DFT results

PBEsol run on Sc2GaAlN4 (I-4, No. 82) finished: theoretical energy band gap = 2.71 eV